Task: estimate the HSE06 result for Au6Sn2Bi (C2/c).
Answer: theoretical VBM–CBM gap 0.00 eV